First-principles data

## 3C-SiC, Mg dopant on a Si site, 3C polytype, charge +1, spin 3/2, about Td symmetry, nucleus: Si with 4 C at 1.86 to 1.89 Å, 1.86 Å from the atom with the most spin, mean of 12 alike
DD-PBE0 on HSE06 geometries results
remark: the isotropic part lacks core polarization
isotropic ²⁹Si hyperfine coupling a: 7.65 MHz
axial ²⁹Si hyperfine coupling b (A∥ = a + 2b): -0.42 MHz